DFT results

1. GaTe, sheet: DFT (LDA) directionally averaged hole effective mass (harmonic mean) 1.980 m_0
2. Ga2Al5As7 (C2), +3% biaxial strain in the (100) plane: DFT-PBE directionally averaged hole effective mass (harmonic mean) 0.165 m_0
3. BeSnO2 (I-42d): DFT-PBEsol directionally averaged hole effective mass (harmonic mean) 0.594 m_0
4. ZrTi3O8 (C222), +3% uniaxial strain along [001]: DFT-r2SCAN (remark: doubtful) directionally averaged hole effective mass (harmonic mean) 2.326 m_0
5. TiSiC2 (P63mc): DFT (LDA) (remark: doubtful) directionally averaged hole effective mass (harmonic mean) 1.556 m_0
6. MoWS2Se2 (P-6m2): DFT-r2SCAN directionally averaged hole effective mass (harmonic mean) 0.718 m_0
7. InPO4 (P3121), +4.5% shear strain between [1-100] and [11-20]: DFT-PBEsol (remark: doubtful) directionally averaged hole effective mass (harmonic mean) 3.128 m_0
8. Al4B4N7P (Pmm2): r2SCAN+D3(BJ) directionally averaged hole effective mass (harmonic mean) 1.099 m_0